compound, symmetry, functional, volume [Å³/atom]
TlPmGeCl6, P-31c, r2SCAN+rVV10, 31
Cs3Rb2US6, C2/m, r2SCAN+rVV10, 34
Ti5CuSb2, I4/mcm, r²SCAN, 17
SrNi4P2, Cmmm, r²SCAN, 15
SrCr2(SeO3)4, P2/m, r2SCAN+U, 14
TaGa2, I41/amd, r²SCAN, 16
CuUCl6, Cm, r2SCAN+rVV10, 26
BaMgGa, Pnma, r²SCAN, 30
MnRh4CuAl2, P4/mmm, r²SCAN, 13
Ti2V3B6, Cmmm, r²SCAN, 9
SrFeNpO5, C2/c, r2SCAN+U, 15
Ta2NbV, P4/mmm, r²SCAN, 17